Calculated properties

MS2 gives tetragonal HfScCu [I4mm, no. 107] (on the lattice of HfTiCu) an electronic density of states near the Fermi level (within about 0.2 eV) of 1.271 states/eV per atom and a mean magnitude of the group velocity on the Fermi surface of 2.239 10⁵ m/s.
r2SCAN-L predicts that monoclinic CdPbSn2Te4 [P2/m, no. 10] (on the lattice of MgPbSn2Te4) has an electronic density of states near the Fermi level (within about 0.2 eV) of 0.106 states/eV per atom.
LDA (VWN) gives hexagonal zirconium disilicide [P6/mmm, no. 191] an electronic density of states near the Fermi level (within about 0.2 eV) of 0.524 states/eV per atom and a mean magnitude of the group velocity on the Fermi surface of 7.238 10⁵ m/s.
rVV10 gives rhombohedral Mo4Se3 [R-3m, no. 166] (on the lattice of Bi4Se3) an electronic density of states near the Fermi level (within about 0.2 eV) of 0.504 states/eV per atom, a spin polarisation near the Fermi level of 34.52 % and a largest atomic spin magnetic moment of 2.647 μ_B.
BLYP gives cubic Li2PdAl [F-43m, no. 216] an electronic density of states near the Fermi level (within about 0.2 eV) of 0.388 states/eV per atom, a mean magnitude of the group velocity on the Fermi surface of 8.156 10⁵ m/s, a polarization-averaged intraband plasma energy of 7.138 eV and a product of resistivity and electron mean free path, averaged over directions of 8.626 10⁻¹⁶ Ω m².
vdW-DF-cx predicts that LuZr3 [P4/mmm] has an electronic density of states near the Fermi level (within about 0.2 eV) of 1.553 states/eV per atom and a mean magnitude of the group velocity on the Fermi surface of 2.835 10⁵ m/s.
DFT-r2SCAN gives HgPb3S2Se2 [Pmm2] an electronic density of states near the Fermi level (within about 0.2 eV) of 0.056 states/eV per atom.
DFT-PBEsol gives orthorhombic Cu2SiTe3 [Imm2, no. 44] an electronic density of states near the Fermi level (within about 0.2 eV) of 0.143 states/eV per atom.
optB88-vdW predicts that tetragonal VPd7 [I4/mmm, no. 139] (+1% uniaxial strain along [110]) has an electronic density of states near the Fermi level (within about 0.2 eV) of 0.999 states/eV per atom.
DFT-HSE06 gives orthorhombic tungsten monoboride (-2.4% uniaxial strain along [010]) an electronic density of states near the Fermi level (within about 0.2 eV) of 0.305 states/eV per atom, a mean magnitude of the group velocity on the Fermi surface of 7.913 10⁵ m/s, a strain energy E_s of 8.605 meV atom⁻¹ and an applied uniaxial stress (σ > 0 for tension) of -11.81 GPa.
DFT-r2SCAN predicts that monoclinic Y2Fe2CSi2 [C2/m, no. 12] (at 1.5 GPa) has an electronic density of states near the Fermi level (within about 0.2 eV) of 0.429 states/eV per atom.
HSE03 predicts that MgGa2 [P6/mmm] has an electronic density of states near the Fermi level (within about 0.2 eV) of 0.268 states/eV per atom and a mean magnitude of the group velocity on the Fermi surface of 14.69 10⁵ m/s.
DFT-HSE06 predicts that tetragonal Mg4CuGa [I422, no. 97] has an electronic density of states near the Fermi level (within about 0.2 eV) of 0.341 states/eV per atom.
DFT (LDA) gives trigonal HfTiOS [P-3m1, no. 164] an electronic density of states near the Fermi level (within about 0.2 eV) of 0.582 states/eV per atom.
WC gives orthorhombic Pt2IrAg [Pmmm, no. 47] an electronic density of states near the Fermi level (within about 0.2 eV) of 1.292 states/eV per atom and a mean magnitude of the group velocity on the Fermi surface of 2.622 10⁵ m/s.
DFT-PBEsol gives tetragonal MgZrRuAg [P4mm, no. 99] (on the lattice of MgZrRuRh) an electronic density of states near the Fermi level (within about 0.2 eV) of 0.604 states/eV per atom, a mean magnitude of the group velocity on the Fermi surface of 3.539 10⁵ m/s, a polarization-averaged intraband plasma energy of 4.535 eV, a free-carrier plasma energy in the ab plane of 4.330 eV, an unscreened plasma frequency along c of 4.921 eV and a product of resistivity and electron mean free path, averaged over directions of 11.81 10⁻¹⁶ Ω m².
DFT-r2SCAN predicts that orthorhombic cobalt sulfoantimonide [Pmn2_1, no. 31] (on the lattice of CoAsS) has an electronic density of states near the Fermi level (within about 0.2 eV) of 0.054 states/eV per atom.
OFR2 predicts that rhombohedral Ti5Si [R32, no. 155] has an electronic density of states near the Fermi level (within about 0.2 eV) of 0.861 states/eV per atom.
WC gives tetragonal WPtCd [P4/nmm, no. 129] (+1.5% biaxial strain in the (001) plane) an electronic density of states near the Fermi level (within about 0.2 eV) of 0.500 states/eV per atom.
DFT-r2SCAN gives tetragonal HfCo2Si2 [I4/mmm, no. 139] an electronic density of states near the Fermi level (within about 0.2 eV) of 0.424 states/eV per atom, a polarization-averaged intraband plasma energy of 4.531 eV, a free-carrier plasma energy in the ab plane of 3.789 eV, an unscreened plasma frequency along c of 5.734 eV, a product of resistivity and electron mean free path, averaged over directions of 12.69 10⁻¹⁶ Ω m² and a bulk resistivity × MFP, basal plane of 16.81 10⁻¹⁶ Ω m².
LDA (VWN) predicts that rhombohedral Mg2Co3Ga [R-3m, no. 166] (+2% biaxial strain in the (0001) plane, other dimensions held) has an electronic density of states near the Fermi level (within about 0.2 eV) of 1.069 states/eV per atom, a spin polarisation near the Fermi level of -58.88 % and a largest atomic spin magnetic moment of 1.235 μ_B.
DFT-PBEsol gives tetragonal Pt5Au [P4/mmm, no. 123] (+2.4% biaxial strain in the (001) plane, other dimensions held) an electronic density of states near the Fermi level (within about 0.2 eV) of 1.554 states/eV per atom, a strain energy E_s of 28.33 meV atom⁻¹ and an average in-plane stress (tensile positive) of 11.43 GPa.
N12 predicts that orthorhombic LaZnGa [Imm2, no. 44] has an electronic density of states near the Fermi level (within about 0.2 eV) of 0.535 states/eV per atom.
DFT-PBEsol gives tetragonal HfTaIn4 [P4/mmm, no. 123] (-1% biaxial strain in the (001) plane) an electronic density of states near the Fermi level (within about 0.2 eV) of 0.426 states/eV per atom, a strain energy E_s of 2.567 meV atom⁻¹ and an average in-plane stress (tensile positive) of -1.976 GPa.
HISS+SOC predicts that Ga3AlN3As [P3m1] (+3.6% shear strain between [1-100] and [11-20]) has an electronic density of states near the Fermi level (within about 0.2 eV) of 0.043 states/eV per atom and a shear stress of 3.318 GPa.
PBEsol+SOC predicts that MnIrCoGe [F-43m] (at 6 GPa) has an electronic density of states near the Fermi level (within about 0.2 eV) of 0.291 states/eV per atom, a largest atomic spin magnetic moment of 3.256 μ_B and a maximum absolute local orbital moment of 0.057 μ_B.
DFT-HSE06 predicts that Au2Al3 [P-3m1] (on the lattice of Pt2Al3) has an electronic density of states near the Fermi level (within about 0.2 eV) of 0.192 states/eV per atom.
DFT-HSE06 gives TaAl [P4/nmm] (on the lattice of WAl) an electronic density of states near the Fermi level (within about 0.2 eV) of 0.557 states/eV per atom and a mean magnitude of the group velocity on the Fermi surface of 5.791 10⁵ m/s.
DFT-PBEsol predicts that rhombohedral ordered Sn0.6Si0.4 [R-3m, no. 166] has an electronic density of states near the Fermi level (within about 0.2 eV) of 0.067 states/eV per atom.
DFT (LDA) predicts that AuLi [P213] (on the lattice of AuZn) has an electronic density of states near the Fermi level (within about 0.2 eV) of 0.237 states/eV per atom.
TM predicts that orthorhombic Ti2NbMoN2 [Imm2, no. 44] (on the lattice of Ti2VMoN2) has an electronic density of states near the Fermi level (within about 0.2 eV) of 0.509 states/eV per atom.
DFT-PBEsol gives NiPt4Al5 [P4/mmm] an electronic density of states near the Fermi level (within about 0.2 eV) of 0.358 states/eV per atom.